PET-OMat-S (machine-learned potential) run on Cu2NiCo (Pmm2), +0.5% uniaxial deformation along [001] finished: E_strain = 0.183 meV/atom, σ (uniaxial, tension positive) = 1.022 GPa
LDA run on trigonal tellurium (P3121), -1.5% uniaxial deformation along [11-20] finished: E_strain = 0.804 meV/atom, σ (uniaxial, tension positive) = -0.548 GPa
PET-OMat-S (machine-learned potential) run on ZnCd2S3 (I-4m2), under biaxial strain of -3% in the (001) plane finished: E_strain = 8.609 meV/atom, average in-plane stress (tensile positive) = -1.937 GPa
WC run on SnGe3Se4 (C2/m), under biaxial strain of -1% in the (001) plane finished: E_strain = 1.816 meV/atom, average in-plane stress (tensile positive) = -1.263 GPa
GGA-PBEsol run on GaAl3O6 (R3), +3% uniaxial strain along [0001], other dimensions held finished: E_strain = 9.993 meV/atom, σ (uniaxial, tension positive) = 12.39 GPa
r²SCAN run on NbTaNa2O6 (R3), under biaxial strain of +1.5% in the (0001) plane finished: E_strain = 4.525 meV/atom, average in-plane stress (tensile positive) = 3.876 GPa
rev-vdW-DF2 run on Sc2Ge2Te5 (P-3m1), under biaxial strain of +0.5% in the (11-20) plane finished: E_strain = 0.271 meV/atom, average in-plane stress (tensile positive) = 0.353 GPa
GGA-PBEsol run on In3Ga3N4Sb2 (Cm), -3% biaxial strain in the (100) plane (remark: doubtful) finished: E_strain = 14.95 meV/atom
rigid-ion Morse (force field) run on Ge3SiO8 (P2), -1.5% biaxial strain in the (100) plane finished: E_strain = 7.417 meV/atom, average in-plane stress (tensile positive) = -8.913 GPa
GGA-PBEsol run on HfZrTi2O8 (P422), -3% uniaxial strain along [110] finished: E_strain = 5.711 meV/atom, σ (uniaxial, tension positive) = -5.725 GPa
LDA run on Ge2SeTe (P21/m), +1.2% shear strain between [010] and [100] finished: E_strain = 0.697 meV/atom, tangential stress = 0.768 GPa
PET-OMat-S (machine-learned potential) run on Nb2PdS3Se3, free-standing 2D crystal, both in-plane lattice constants changed by +1.2% finished: E_strain = 2.740 meV/atom, mean normal membrane stress (tension positive) = 1.040 N/m
MACE-MPA-0+D3(BJ) (machine-learned potential) run on ScInN2 (P3m1), -1% uniaxial deformation along [1-100] finished: E_strain = 0.566 meV/atom, σ (uniaxial, tension positive) = -1.213 GPa
MACE-MPA-0 (machine-learned potential) run on AuPb4 (Ccce), +3.6% shear strain between [100] and [001] finished: E_strain = 1.360 meV/atom, tangential stress = 0.405 GPa
rigid-ion Morse (force field) run on GeSiO4 (Cmmm), +1.2% uniaxial deformation along [100] finished: E_strain = 1.324 meV/atom, σ (uniaxial, tension positive) = 3.929 GPa
PET-OMAD-S (machine-learned potential) run on GaIn5Se6, free-standing 2D crystal, both in-plane lattice constants changed by +2.4% finished: E_strain = 8.131 meV/atom, mean normal membrane stress (tension positive) = 1.518 N/m